First-principles data

Si₂Cl₆* → SiCl₂SiCl₃* + Cl* on Si-terminated C54-TiSi₂(111) with 13.2 F/nm² preadsorbed (surface cell area 1.36 nm²) was studied in rev-vdW-DF2 (remark: this method missed its lab check on clean surfaces' barriers; the layer has a lower arrangement that the search missed; the surface itself rearranges; counts from the reactant's rearranged layer; the top may be too high, as its layer is in a higher form than the reactant's; the search may have missed a lower arrangement of the layer; may include a further rebuilding of the surface; the layer is metastable; the barrier may be too low, as DFT didn't follow the whole path), where its apparent activation energy relative to the gas-phase reactant equals 0.86 eV. The reaction OH(surface) + HF(g) → F(surface) + H2O(g) on α-quartz SiO2(10-10) with 7.6 vicinal silanols per nm², after replacing 2.3 OH per nm² by F (1.31 nm² surface cell) was studied in RPBE//r2SCAN+rVV10 (remark: not checked against measurements), where its mean ΔE_rxn from zero up to this coverage equals -0.26 eV and its incremental reaction energy, averaged from 0.8 per nm² up to this coverage equals -0.27 eV. An Os_Hf center in HfN (hafnium nitride) (Fm-3m) was studied in optB86b-vdW on r2SCAN geometries (remark: not checked against measurements), where its solution energy of Os relative to bulk Os and bulk Hf equals 5.76 eV. Mg/Ge co-substituted wurtzite AlN with cation-site fractions of 8.33% Mg and 8.33% Ge (stress-free, single Al₄₀Mg₄Ge₄N₄₈ special quasirandom structure, collective polarization reversal through the hexagonal-BN-like intermediate) was studied in r2SCAN+rVV10, where its average anion displacement during polarization switching, measured against the cations equals 1.188 angstrom and its effective charge per anion over the polarization reversal path equals -2.99 e. Within HSE06-D3(BJ)//r2SCAN+rVV10, the reaction C2H5* + H* → C2H6(g) (recombinative desorption) at two top atoms that face each other across a trough (Ga-C2H5 and P-H) on otherwise bare GaP(110) surface (1.25 nm² supercell) (remark: r2SCAN+rVV10 missed its lab check on barriers) is found to have an activation energy of 1.24 eV and a reverse barrier from the adsorbed products of 1.76 eV. Within CCSD(T)//ωB97X-D3(BJ), the gas-phase dissociative ionization e⁻ + CoCl2(OMe2) → CoCl(OMe2) + Cl⁺ + 2 e⁻ (remark: not checked against measurements) is found to have a thermochemical onset at 0 K of 16.72 eV. Within HSE06, a Rh_Ga center in α-GaN (charge 0, spin 1, about C3v symmetry, nucleus: Rh with 4 N at 1.99 to 2.07 Å, part of the defect and with the most spin) (remark: transition-metal guests' couplings missed their lab check; the orbital term is left out, and may be large) is found to have a principal component of the ¹⁰³Rh A tensor smallest in absolute value of 26.1 MHz, a second-largest-magnitude principal value of the ¹⁰³Rh hyperfine tensor of 26.1 MHz, a largest-magnitude eigenvalue of the ¹⁰³Rh hyperfine tensor A of 75.8 MHz and a core-polarization part of the isotropic ¹⁰³Rh hyperfine coupling of 12.1 MHz. H-terminated Ge(100)-(2×1) (one H on each dimer atom) after adsorption of 12.5 O per nm² (1.28 nm² surface cell) was studied in rev-vdW-DF2//r2SCAN+rVV10 (remark: a rebuilt layer, which a real surface needn't reach; r2SCAN+rVV10 missed its lab check on level shifts), where its vacuum level shift relative to the unmodified surface, referenced to the electrostatic potential deep in the slab equals 1.62 eV. Within r²SCAN, MgZnO₂ (Pmc2₁) with 12.5% Si substitution for Mg (2.6×10²¹ cm⁻³) (ordered alloy supercell, periodic charge-neutral doping, pristine r2SCAN lattice constants, SOC not included) (remark: the same calculation in HSE06 missed its lab check) is found to have a computed ΔE_g (undoped host, same electron density, jellium background) of -0.126 eV, an optical bandgap increase of the undoped host with as many excess electrons in a homogeneous neutralizing background of 2.115 eV, an optical effective mass for the same electron doping modelled by a uniform neutralising background instead of dopants of 0.738 m0 and an intraband plasma frequency of the pure host at equal electron doping with a homogeneous neutralizing background of 3.15 eV. the gas-phase reaction of Mo(CH₂CHCHCH₂)₂ with SiH₂Cl₂ giving the oxidative-addition product Mo(CH₂CHCHCH₂)₂(SiH₂Cl)Cl was studied in transition-state theory with Eckart tunneling on ωB97M-V//ωB97X-D3(BJ) (remark: this method missed its lab check on rates; in ωB97M-V at 300 °C it's limited by collisions, so only an upper bound; needs a change of spin, so may be far slower; another path, which needs no crossing of spins, may set the rate; overstated, as the saddle lies below the reactants; may be far slower at low pressure), where its log10 of the fraction of collisions leading to reaction at 100 °C (singlet path, high-pressure limit) equals 0.0, its log10 of the fraction of collisions leading to reaction at 200 °C (singlet path, high-pressure limit) equals 0.0, its log10 of the fraction of collisions leading to reaction at 300 °C (singlet path, high-pressure limit) equals 0.0 and its log10 of the fraction of collisions leading to reaction at 400 °C (singlet path, high-pressure limit) equals -0.4. Within ωB97M-V/SMD//B3LYP-D4, the cleavage of the Si–Si bond in the Si cluster model Si(SiH₃)F₂-SiH₃ by aqueous F⁻ (extra explicit waters: 4, etchant: 1 M, mechanism: associative) (remark: this method missed its lab check; no saddle was found, so a constrained structure stands in for it) is found to have an electronic energy of the Si–F bond-forming first transition state with respect to the separated reactants of -36.7 kJ/mol and a TS2 electronic energy referenced to the free reactants (Si-Si bond-breaking step) of -18.2 kJ/mol. An O atom (neighbours In at 2.08 Å (which has 5 O), In at 2.21 Å (5 O), Zn at 2.22 Å (6 O), In at 2.40 Å (5 O)) in amorphous In-Ga-Zn oxide (In:Ga:Zn = 5:1:6) (defect-free, quenched sample 7) was studied in r²SCAN (remark: not checked against measurements; a learned potential made the glass), where its initial-state O 1s core-level binding energy shift relative to the O average in the defect-free film equals 0.02 eV. An O atom (neighbours In at 2.07 Å (which has 5 O), In at 2.18 Å (6 O), In at 2.23 Å (5 O), In at 2.47 Å (6 O)) in a-InGaZnO (In:Ga:Zn = 5:1:3) (undefected host, quenched structure no. 6, broadening width 1 eV, energies corrected to reproduce the experimental peak in ZnO) was studied in r2SCAN with half a core hole (remark: such values missed their lab check; a learned potential made the glass), where its oxygen K-edge photoabsorption onset (defined by σ reaching 0.25 Mb) equals 530.84 eV, its normalized first moment of the O K-edge XAS spectrum over 528–548 eV equals 538.25 eV, its 1st peak energy in O K-XANES (of 5 peaks) equals 532.6 eV, its hν at the 2nd of 5 O K-edge absorption maxima equals 536.4 eV, its O K-edge XANES peak position (peak 3 of 5) equals 539.5 eV and its O K-edge NEXAFS peak position (4th of 5) equals 543.5 eV. Within transition-state theory on HSE06-D3(BJ)//r2SCAN+rVV10, the etch step (*N)3Si(NH2) + HF(g) + HF(g) → (*N)3SiF + HF(g) + NH3(g) (HF replacing NH2, with a second HF as the proton's relay) on amorphous Si₃N₄ surface terminated with 4.3 NH₂ and 4.3 NH per nm² (Si center with Si-N distances of 1.72, 1.75, 1.77 and 1.77 Å before reaction, 1.72 Å bond cleaved, 1.16 nm² simulation cell) (remark: r2SCAN+rVV10 missed its lab check on barriers; a higher saddle may lie on the way; a proton is already shared or passed in the adsorbed state; its edge-sharing tetrahedra may be unusually reactive; one patch of a glass that a learned potential made; one site of one small amorphous model; the saddle covers only a later part of the step; the surface is metastable, as it has a lower form) is found to have a log₁₀ of the surface reaction rate constant k (s⁻¹) from the adsorbed state at 25 °C of -7.9, a log₁₀ of the surface reaction rate constant k (s⁻¹) from the adsorbed state at 250 °C of 1.3 and a log₁₀ of the surface reaction rate constant k (s⁻¹) from the adsorbed state at 600 °C of 6.3. Boron trapped by the titanium vacancy in Ti₂AlN (titanium aluminum nitride) (P6₃/mmc) (4 Al and 5 Ti around B, a single Al shifted from its regular site to one normally occupied by Ti, counting the energy to form the vacancy, B uptake from B₂H₆ giving off H₂, removed Ti placed in a pure Ti reservoir) was studied in RPBE on rescaled r2SCAN geometries (remark: not checked against measurements), where its dissolution energy neglecting zero-point vibrations equals 4.18 eV and its zero-point-corrected dissolution energy (zero-point term from r²SCAN) equals 3.80 eV. the surface reaction HCN(a) → CN(a) + H(a) on the Si termination of Mo₃Si(110) in the presence of 17.7 preadsorbed Si atoms per nm² (surface cell area 1.35 nm²) was studied in harmonic transition-state theory on rev-vdW-DF2 (remark: this method missed its lab check on clean surfaces' barriers; the surface itself rearranges; the search may have missed a lower arrangement of the layer; the saddle is mainly another motion than the bond's breaking), where its log10(k_1/s⁻¹), forward step, T = 200 °C equals -0.8, its log10(k_1/s⁻¹), forward step, T = 300 °C equals 2.0, its log10(k_1/s⁻¹), forward step, T = 400 °C equals 4.0 and its log10 of the reactive uptake coefficient per gas-surface collision at T = 300 °C equals -3.2. gaseous W(SiH2CH3)(CH3)5 was studied in ωB97X-D3(BJ), where its electric dipole magnitude equals 2.17 D. Within one-shot HSE06 on r2SCAN+rVV10 orbitals and geometries, a vacuum-separated Hf₀.₅Zr₀.₅O₂ (112) slab containing 8 cation planes and constructed from the tetragonal structure (space group P42/nmc) (5 H₂O adsorbed on each side of the slab per 37 Å² cell, Hf and Zr on alternating planes, indexed to a 3.6 × 3.6 × 5.2 Å bulk cell) (remark: not checked against measurements; it may have no barrier to the lower form; some molecules are loosely bound and turn easily; sensitive to the arrangement of H; only metastable; the k-mesh can miss a band edge) is found to have an ionization potential (IP) at the face with the higher vacuum level of 7.16 eV, an ionisation energy I measured to the lower of the slab's two vacuum levels of 6.70 eV, an electron affinity (E_vac − E_C), higher-E_vac face of 1.40 eV and an electron affinity (E_vac − E_C), lower-E_vac surface of 0.94 eV. Within r2SCAN+rVV10, a free-standing (-111) film of 6 cation layers cut from monoclinic (P21/c) ZrO2 (with 2 H2O taken up on each face, doped with 2 Y for Zr and 1 O vacancy per 44 Å² cell, dopants in the middle layers) (remark: not checked against measurements) is found to have an average ECN of Y of 6.45, an average length of the bonds formed by yttrium of 2.273 angstrom, an average atoms-in-molecules (AIM) charge on yttrium of 2.24 e, a shortest Y–Y distance of 3.57 angstrom, a smallest separation between yttrium and a vacant oxygen site of 1.98 angstrom and an average bond vector change in regions remote from the dopants of 0.05 angstrom. Within LAK on r2SCAN geometries, an H atom (neighbours Zn at 1.82 Å (which has 3 O), In at 1.88 Å (3 O); nearest O at 2.48 and 2.75 Å) at an O vacancy with one H 2.7 Å away (charge 0; as H on metal; the missing O was bonded to 1 In, 1 Ga and 1 Zn; the metals nearest to the vacant site are In at 2.0 Å, Zn at 2.1 Å, Zn at 2.3 Å, Zn at 3.1 Å and In at 3.2 Å) in amorphous InGaZnO4 (remark: not checked against measurements; a learned potential made the glass; the structure isn't a minimum in HSE06; it may ionize in a larger cell; this form is never the stable one in HSE06) is found to have an isotropic hyperfine constant A_iso of ¹H of 157 MHz, a smallest-magnitude eigenvalue of the ¹H hyperfine matrix of 153 MHz, a ¹H A-tensor principal value (middle by absolute value) of 156 MHz and a largest-magnitude principal value of the ¹H hyperfine tensor of 161 MHz. Within ωB97X-D3(BJ), the transition state of the gas-phase silylation MoO2(acac)2 + SiHCl3 → MoO2(SiCl3)(acac) + Hacac (singlet path; Hacac: acetylacetone (enol), acac: acetylacetonate) is found to have a magnitude of ν_imag of 1461 1/cm, a bond length d_Mo–H of the additional bond between the two reacting species of 2.16 angstrom, a Mayer bond index of the additional Mo–H bond joining the two reactants of 0.19 and a sum of Hirshfeld atomic charges Σq over the fragment from reactant 1 of 0.11 e. the aqueous reaction Si(NHSiH₃)(OH)₂-NHSiH₃ + H₃PO₄ + H₃O⁺ (Si–N cleavage, silicon nitride cluster model) (3 additional explicit water molecules, 1 M preassociated etchant, associative pathway) was studied in B3LYP-D4/C-PCM (remark: this method missed its lab check; ωB97M-V's Si-N barriers are far below those from measured etch rates), where its Gibbs free energy rise ΔG (25 °C, between the two barrier-defining points of ωB97M-V) equals 18.4 kJ/mol. Within PBEsol on r2SCAN geometries, vacancy-mediated tin diffusion in ScAl intermetallic (Pm-3m) (substitutional on the Al site, paired with V_Al) (remark: not checked against measurements) is found to have a solute–vacancy binding energy (positive = attractive) of 0.18 eV. Within PBEsol on r2SCAN+rVV10 geometries, the TiC/ZnO/TiC stack in short circuit ((0001)-oriented wurtzite film, Ti-terminated (111) electrodes) (single-domain film of 8 cation layers, rocksalt TiC strained to the film lattice) (remark: the same calculation in r2SCAN+rVV10 missed its lab check; the electrode is strained by up to 5.7%; an interface reacted; sensitive to the k-mesh; a band edge is near the Fermi level in r2SCAN+rVV10, so carriers may spill into the film; includes any change in the interface's bonding) is found to have a change in the interfacial barrier E_C − E_F on ferroelectric switching (P away from minus toward the electrode) of -1.37 eV.